We ran binary-encounter-Bethe (BEB) theory on G0W0 levels//ωB97X-D3(BJ) on gaseous Hf(CH2Ph)Cl3 (name: (benzyl)trichlorohafnium) (remark: not checked against measurements) and found that its total electron impact ionisation cross-section at 10 eV is 0.266 Å², its total electron impact ionisation cross-section at 12 eV is 1.20 Å², its total electron impact ionisation cross-section at 15 eV is 5.14 Å², its total electron impact ionisation cross-section at 20 eV is 12.4 Å², its total electron impact ionisation cross-section at 30 eV is 22.2 Å² and its total electron impact ionisation cross-section at 50 eV is 29.7 Å².